Simulation summary

According to PBEsol, a sheet of ordered Sn0.5Ge0.5Se2 (remark: doubtful: the gap is so narrow that the bands may be inverted) has an electron effective mass m* of 0.35 m0.

At the PBEsol level, Li4Mg4AsP3 in P-43m shows an electron effective mass m* of 0.30 m0.